First-principles data

Q: What does r2SCAN+SOC give for the Ti2Se (110) surface (C2/m, monoclinic) (film thickness 9.8 Å)?
A: The workfunction is 3.47 eV.